Simulation summary

PBE0-D3(BJ)//ωB97X-D3(BJ) run on reaction WCl5(C2H4)(g) + e⁻ → WCl4(C2H4)⁺(g) + Cl(g) + 2e⁻ (remark: not checked against measurements) finished: thermochemical threshold energy at 0 K = 10.50 eV
CCSD(T)//ωB97X-D3(BJ) run on NiBr + H⁻ channel of DEA to gaseous NiHBr (remark: not checked against measurements) finished: thermochemical threshold energy at 0 K = 1.59 eV
B2GP-PLYP-D3(BJ)//ωB97X-D3(BJ) run on gas-phase dissociative ionization e⁻ + WCl5(OMe2) → WCl5 + Me2O⁺ + 2 e⁻ (remark: not checked against measurements) finished: thermochemical threshold energy at 0 K = 10.72 eV
ωB97M-V//ωB97X-D3(BJ) run on the gas-phase dissociative ionization e⁻ + TaO(OH)3 → Ta(OH)3⁺ + O + 2 e⁻ (remark: not checked against measurements) finished: thermochemical threshold energy at 0 K = 14.25 eV
CCSD(T)//ωB97X-D3(BJ) run on gas-phase dissociative ionization e⁻ + HfCpH2 → HfH2⁺ + Cp + 2 e⁻ (remark: not checked against measurements) finished: thermochemical threshold energy at 0 K = 11.87 eV
B2GP-PLYP-D3(BJ)//ωB97X-D3(BJ) run on gas-phase dissociative electron attachment e⁻ + SiH3(Me-amd) → SiH2(Me-amd)⁻ + H, Me-amd: N,N'-dimethylacetamidinato (remark: not checked against measurements) finished: thermochemical threshold energy at 0 K = 2.37 eV
B2GP-PLYP-D3(BJ)//ωB97X-D3(BJ) run on gas-phase dissociative ionization e⁻ + GeH(OMe)3 → GeH(OMe)2 + OCH3⁺ (rearranged) + 2 e⁻ (remark: not checked against measurements) finished: thermochemical threshold energy at 0 K = 11.11 eV
ωB97M-V//ωB97X-D3(BJ) run on gas-phase ion-pair formation e⁻ + Mo(CO)2(PMe3) → Mo(CO)(PMe3)⁻ + CO⁺ + e⁻ (remark: not checked against measurements; a ground state's spin is unsure; spin-contaminated) finished: thermochemical threshold energy at 0 K = 16.05 eV
B2GP-PLYP-D3(BJ)//ωB97X-D3(BJ) run on dipolar dissociation (DD) channel e⁻ + SiO(OH) → [OH]⁻ + [SiO]⁺ + e⁻ (gas phase) (remark: not checked against measurements) finished: thermochemical threshold energy at 0 K = 12.48 eV
PBE0-D3(BJ)//ωB97X-D3(BJ) run on process H2NCH2CH2NH2(g) + e⁻ → NH2CH2CH2NH(g) + H⁺(g) + 2e⁻, parent molecule: ethylenediamine finished: thermochemical threshold energy at 0 K = 17.68 eV
ωB97M-V//ωB97X-D3(BJ) run on electron-induced cleavage of a free SnCl2(AsH3) molecule into neutral SnCl2, the AsH3⁺ fragment ion and 2 outgoing electrons (remark: not checked against measurements) finished: thermochemical threshold energy at 0 K = 10.03 eV
ωB97M-V//ωB97X-D3(BJ) run on process GaFCl(g) + e⁻ → GaF(g) + Cl⁺(g) + 2e⁻ (remark: not checked against measurements) finished: thermochemical threshold energy at 0 K = 14.78 eV
ωB97M-V//ωB97X-D3(BJ) run on gas-phase dissociative ionization e⁻ + Sc(OMe) → Sc⁺ + OCH3 + 2 e⁻ (remark: not checked against measurements; unsure, as CCSD(T) disagrees) finished: thermochemical threshold energy at 0 K = 10.82 eV
B2GP-PLYP-D3(BJ)//ωB97X-D3(BJ) run on reaction SiF2BrI(g) + e⁻ → SiF2Br⁺(g) + I⁻(g) + e⁻ (remark: not checked against measurements) finished: thermochemical threshold energy at 0 K = 8.67 eV
ωB97M-V//ωB97X-D3(BJ) run on process BCl2(NCO)(g) + e⁻ → BCl(NCO)(g) + Cl⁺(g) + 2e⁻ (remark: not checked against measurements) finished: thermochemical threshold energy at 0 K = 18.15 eV
ωB97M-V//ωB97X-D3(BJ) run on the gas-phase dissociative ionization e⁻ + Pd(CO)3 → Pd(CO)2 + CO⁺ + 2 e⁻ (remark: not checked against measurements) finished: thermochemical threshold energy at 0 K = 14.85 eV
CCSD(T)//ωB97X-D3(BJ) run on reaction SiBr2I(g) + e⁻ → SiBrI⁺(g) + Br⁻(g) + e⁻ (remark: not checked against measurements) finished: thermochemical threshold energy at 0 K = 7.84 eV
ωB97M-V//ωB97X-D3(BJ) run on ReO(OH) + O⁻ channel of DEA to gaseous ReO2(OH) (remark: not checked against measurements) finished: thermochemical threshold energy at 0 K = 5.28 eV
ωB97M-V//ωB97X-D3(BJ) run on dissociative attachment process e + GeF2Br → Br + GeF2⁻ in the gas phase (remark: not checked against measurements) finished: thermochemical threshold energy at 0 K = 0.23 eV
B2GP-PLYP-D3(BJ)//ωB97X-D3(BJ) run on the gas-phase dissociative electron attachment e⁻ + Bi(OtBu) → Bi + OtBu⁻ (remark: not checked against measurements) finished: thermochemical threshold energy at 0 K = 0.57 eV
r2SCAN-D4//ωB97X-D3(BJ) run on gas-phase dissociative electron attachment e⁻ + GaCl2(StBu) → GaCl2 + StBu⁻ (remark: not checked against measurements) finished: thermochemical threshold energy at 0 K = 1.28 eV
ωB97M-V//ωB97X-D3(BJ) run on dissociative attachment process e + SiHFI → H + SiFI⁻ in the gas phase (remark: not checked against measurements) finished: thermochemical threshold energy at 0 K = 0.72 eV
CCSD(T)//ωB97X-D3(BJ) run on the gas-phase dissociative ionization e⁻ + SiBr(OMe) → Si(OMe) + Br⁺ + 2 e⁻ (remark: not checked against measurements) finished: thermochemical threshold energy at 0 K = 15.58 eV
B2GP-PLYP-D3(BJ)//ωB97X-D3(BJ) run on the gas-phase ion-pair formation e⁻ + GaCl(AsH3) → GaCl⁻ + AsH3⁺ + e⁻ (remark: not checked against measurements) finished: thermochemical threshold energy at 0 K = 9.64 eV
r2SCAN-D4//ωB97X-D3(BJ) run on gas-phase dissociative electron attachment e⁻ + SiMe3(NCO) → SiMe2(NCO)⁻ + CH3 (remark: not checked against measurements) finished: thermochemical threshold energy at 0 K = 2.34 eV
ωB97M-V//ωB97X-D3(BJ) run on gas-phase dissociative ionization e⁻ + MgCpH → MgH + Cp⁺ + 2 e⁻ (remark: not checked against measurements) finished: thermochemical threshold energy at 0 K = 12.03 eV
PBE0-D3(BJ)//ωB97X-D3(BJ) run on gas-phase dissociative ionization e⁻ + MoCl2(PMe3) → MoCl(PMe3)⁺ + Cl + 2 e⁻ (remark: not checked against measurements) finished: thermochemical threshold energy at 0 K = 10.45 eV
r2SCAN-D4//ωB97X-D3(BJ) run on the gas-phase ion-pair formation e⁻ + MoCl2(NMe2) → MoCl2⁻ + NMe2⁺ + e⁻ (remark: not checked against measurements; a ground state's spin is unsure; the ion is taken intact, though it has a lower isomer) finished: thermochemical threshold energy at 0 K = 9.56 eV
ωB97M-V//ωB97X-D3(BJ) run on gas-phase dissociative ionization e⁻ + BMe2(O2CH) → BMe(O2CH)⁺ + CH3 + 2 e⁻ (remark: not checked against measurements) finished: thermochemical threshold energy at 0 K = 10.52 eV
PBE0-D3(BJ)//ωB97X-D3(BJ) run on gas-phase ion-pair formation e⁻ + ZnCp2 → ZnCp⁺ + Cp⁻ + e⁻ (remark: not checked against measurements) finished: thermochemical threshold energy at 0 K = 8.26 eV
r2SCAN-D4//ωB97X-D3(BJ) run on gas-phase ion-pair formation e⁻ + GaMe2(NCO) → GaMe2⁺ + NCO⁻ + e⁻ (remark: not checked against measurements) finished: thermochemical threshold energy at 0 K = 7.20 eV
B2GP-PLYP-D3(BJ)//ωB97X-D3(BJ) run on the gas-phase dissociative ionization e⁻ + GaMe2(NiPr2) → GaMe2 + NiPr2⁺ (rearranged) + 2 e⁻ (remark: not checked against measurements) finished: thermochemical threshold energy at 0 K = 8.49 eV